DFT results

When Zn2GeSiN4 (space group I-4) is calculated with r2SCAN meta-GGA, the static dielectric constant κ is 9.6. We ran r2SCAN meta-GGA on CaTiTeO6 (space group P312) and found that its static dielectric constant κ is 13.7. We ran r2SCAN+U on O3-NaCoO2 (space group R-3m) and found that its static dielectric constant κ is 7.8. We ran r2SCAN and HSE06 on SrLa2Cu2O6 (space group I4/mmm) and found that its static dielectric constant κ is 39.3. When LaYS3 (space group P21/m) is calculated with r2SCAN meta-GGA, the static dielectric constant κ is 19.3. When BaSnO2 (space group P21/c) is calculated with r2SCAN meta-GGA, the static dielectric constant κ is 16.7. We ran r2SCAN meta-GGA on Ba2MgB6O12 (space group R-3) and found that its static dielectric constant κ is 7.3. We ran r2SCAN meta-GGA on Rb2Zr3OF12 (space group R-3m) and found that its static dielectric constant κ is 10.0.